At the DFT-PBEsol level, Ba3SrMg2P3Cl3 (Cm) shows a mean distance from Ba to its 9 nearest neighbours of 3.401 Å and a mean distance from Sr to its 9 nearest neighbours of 3.358 Å.